Calculated properties

Al(C2H5)(dmap)* → Al(C2H5)* + dmap* on the Al-terminated Ni2Al3(10-11) surface, dmap: 1-dimethylamino-2-propoxide by harmonic transition-state theory on r2SCAN+rVV10//rev-vdW-DF2 (remark: the same calculation in rev-vdW-DF2 missed its lab check on barriers; DFT didn't follow the whole path) → log10 of the forward rate coefficient in s⁻¹ at 200 °C 3.3, log10 of the forward rate coefficient in s⁻¹ at 300 °C 5.0, log10 of the forward rate coefficient in s⁻¹ at 400 °C 6.2, log10 of the backward rate constant in site⁻¹ s⁻¹ at 300 °C and unit coverages 3.1
amorphous Si2N2O with 1.7 NH2, 3.4 OH and 3.4 NH per nm², after adsorbing 5.1 HF per nm², 1.18 nm² cell by HSE06//r2SCAN+rVV10 (remark: a rebuilt layer, which a real surface needn't reach; one patch of a glass that a learned potential made; the starting surface has a lower form) → HOMO level of the slab's upper half relative to vacuum -6.67 eV, conduction band minimum of the slab's upper half relative to vacuum -0.91 eV
HZO [Pc], C_{O}–Sc_{Hf}, polar orthorhombic phase, Hf and Zr in alternate (001) planes, charge +2, spin 1/2, on the O site with 1 Hf and 2 Zr at a mean 2.11 Å, about C1 symmetry, nucleus: Sc with 6 O at 2.04 to 2.17 Å and 1 C at 2.26 Å, part of the defect, 2.26 Å from the atom with the most spin by DD-PBE0 on HSE06 geometries → N↑ − N↓ in the atom's Voronoi cell 0.082 electrons
monoclinic (P21/c) HfO2 with La on 3.12% of the cation sites and V on 3.12% of the cation sites, stress-free, one quasi-random Hf30LaVO64 cell by LDA (remark: not checked against measurements) → orientationally averaged ε∞ 5.19
a shorted capacitor of polar (Pca21) Hf0.5Zr0.5O2 (001) between Al(111) electrodes, 8 cation planes thick, ordered alloy, fcc Al strained to fit the film, abrupt single-domain model, polarization counted from cubic fluorite by LDA on r2SCAN+rVV10 geometries (remark: the same calculation in r2SCAN+rVV10 missed its lab check; the electrode is strained by up to 6.9%; includes any change in the interface's bonding) → change in electron Schottky barrier height on polarization reversal (P away from minus toward the electrode) -0.20 eV
S-site-doped 2H-WS2 (P63/mmc) with an atomic ratio I/(S + I) of 1% (3.7×10²⁰ cm⁻³), layered bulk, neutral dopants in a periodic supercell, undoped r2SCAN+rVV10 lattice parameters, without SOC by TASK on r2SCAN+rVV10 geometries (remark: not checked against measurements; its carriers are neither clearly free nor bound) → EV(doped) − EV(undoped) with the host cores aligned -0.011 eV, retained spectral weight at the valence band maximum (VBM) 99 %, fraction of the valence band edge state on iodine 0.1 %, minority-minus-majority spin splitting of the valence band maximum (VBM) 0.013 eV
gaseous Nb(SiMe3)Cl4, name: tetrachloro(trimethylsilyl)niobium by G0W0@ωB97X-D3(BJ)//ωB97X-D3(BJ) (remark: not checked against measurements) → binding energy of occupied level 19 counted down from the HOMO, degenerate levels counted once 24.6 eV, binding energy of occupied level 20 counted down from the HOMO, degenerate levels counted once 25.1 eV
a Si vacancy near the interface of SiO2 on relaxed Si0.25Ge0.75(001), 0.2 Å into the amorphous SiO2 from interface 1, at a site bonded to 2 O + 2 Si, Fermi level at the VBM of Si0.25Ge0.75, against Si by r2SCAN (remark: one site in one model; not checked against measurements) → ΔEf, charge state 0 1.72 eV
CoSi2 [Fm-3m], P trapped at a vacancy of Si by PBEsol on rescaled r2SCAN geometries (remark: not checked against measurements) → log₁₀ cv for 50% P trapping at 100 °C (cv in vacancies per host atom) -47.0, log₁₀ cv for 50% P trapping at 400 °C (cv in vacancies per host atom) -25.9, log₁₀ cv for 50% P trapping at 800 °C (cv in vacancies per host atom) -16.1
HfO2(-111) (monoclinic phase, bare surface), etch step *HfF + HF(g) → *HfF-F + H (on 1 O), where F is shared with Hf (HF splitting its H-F bond; once the site has reacted with 1 HF), in-plane supercell area: 1.31 nm2 by rev-vdW-DF2//r2SCAN+rVV10 (remark: not checked against measurements; a higher saddle may lie on the way; the saddle covers only a later part of the step) → barrier height measured from the initial state of the reaction path 0.09 eV, relative energy of the transition state, with the separated reactants as zero -1.20 eV
clean Si(001) 2×1, reaction SiH2Cl2(g) → SiHCl2* + H* (dissociative adsorption) at the two atoms of one dimer (bare Si and bare Si), 2.36 nm² simulation cell by RPBE//r2SCAN+rVV10 (remark: r2SCAN+rVV10 missed its lab check on barriers) → activation barrier relative to the adsorbed state 0.08 eV
a single V adatom on bare GaN(10-10) by transition-state theory on rev-vdW-DF2 with r2SCAN+rVV10's prefactor (remark: the same calculation in r2SCAN+rVV10 missed its lab check on barriers; the adatom is metastable, as it's lower once it enters or rearranges the surface; assumes that the spin changes freely along the path; functionals disagree on its spin) → k_hop per path along the easiest direction (T = 25 °C) 0.20 s⁻¹, k_hop per path along the easiest direction (T = 100 °C) 110 s⁻¹, k_hop per path along the easiest direction (T = 250 °C) 150000 s⁻¹, k_hop per path along the easiest direction (T = 400 °C) 7.9e+06 s⁻¹